formula & symmetry & system & theory & remark & result \\
\hline
SrHfPd2(1 1 0) surface & P4/mmm, No. 123 & 9.6 Å slab & TM & - & density of states within about 0.2 eV of the Fermi level 0.703 states/eV per atom \\
CuNi3Sn2Sb & Cm, No. 8 & Ni_Sn^{0} defect (6-fold site), 35-site supercell, all Δμ = 0 relative to the elemental phases & HSE & doubtful: it includes the strain energy of another functional's geometry & formation energy 2.24 eV \\